Computed values

Calculations on the Si-for-In substitution with H introduced near the bixbyite In$_{2}$O$_{3}$(001)/amorphous Al$_{2}$O$_{3}$ heterointerface (3.7 Å from interface 1, on the bixbyite In$_{2}$O$_{3}$ side) with r²SCAN (remark: one site in one model; not checked against measurements) yield a binding energy (positive if bound) relative to interstitial H 7.3 Å into the bixbyite In2O3 (Fermi level at the VBM of bixbyite In2O3) of 0.27 eV, a binding energy (positive if bound) relative to interstitial H 7.3 Å into the bixbyite In2O3 (Fermi level at mid-gap of bixbyite In2O3) of 0.27 eV and a binding energy (positive if bound) relative to interstitial H 7.3 Å into the bixbyite In2O3 (Fermi level at the CBM of bixbyite In2O3) of 0.27 eV.